DFT results

Formula, Symmetry, System, Theory, Calculated widest DOS gap near the Fermi level E_F [eV], Calculated energy gap between occupied and unoccupied states [eV]
BiSb3Se2Te4, -, 2D sheet, r²SCAN+rVV10, 0.895, 0.895
Ge6Si, P1, "Ge-site Ga (site 1 of 12), 1 in 24", DFT (r2SCAN), 0.384, 0.000